Calculated properties

Bi3GaSe6 [R3m] | HSE06+D3(BJ) | CBM effective mass: 0.20 m0